First-principles data

AM05 predicts that monoclinic In2GaAs3 (space group Cm) (Imm2-ordered) has a computed energy gap of 0.00 eV.

DFT (PBEsol) gives monoclinic InGa3O6 (space group Cm) (-0.8% isotropic strain within the (100) plane) a computed energy gap of 1.64 eV. Measurements on (In0.25Ga0.75)2O3 (alloy) find a band gap of 4.55 eV (PLD film).

GW (G₀W₀@PBE) gives rhombohedral BaTiO3 (space group R3m) (under uniaxial strain of -3% in the [0001] direction) a computed energy gap of 3.45 eV. As measured, unstrained BaTiO3 (perovskite, P4mm) has a band gap of 3.3 eV (approximate).

DFT (PBEsol) predicts that cubic NaF (space group Fm-3m) (with the lattice vectors of AgF) has a computed energy gap of 5.43 eV. Measurements on unstrained NaF (NaCl structure, Fm-3m) find a band gap of 11.6 eV.

GW (G₀W₀@PBE) predicts that monoclinic AlB2N3 (space group Cm) (at p = 6 GPa) has a computed energy gap of 4.45 eV.

HSE06@PBE gives Cd3ZnSe4 (space group P21) (+1% uniaxial strain along [001]) a computed energy gap of 1.55 eV.

HSEsol gives double perovskite Ba2ScNbO6 (space group Fm-3m) a computed energy gap of 4.07 eV.

HSE06@PBE gives monoclinic MgZnSn2O6 (space group Pm) (under uniaxial strain of +1.5% in the [010] direction) a computed energy gap of 2.10 eV.

r2SCAN+rVV10 gives orthorhombic In4P2AsSb (space group Pmm2) a computed energy gap of 0.25 eV.

HSE06 hybrid DFT gives rhombohedral KNbO3 (space group R3m) a computed energy gap of 3.73 eV.

DFT (PBE) gives Pb2SnHf3O9 (space group P-3m1) a computed energy gap of 2.20 eV.

r2SCANh predicts that orthorhombic Ta2O5 (space group Pmmn) has a computed energy gap of 3.41 eV. In the lab, Ta2O5 (phase not stated) shows a band gap of 3.9 eV.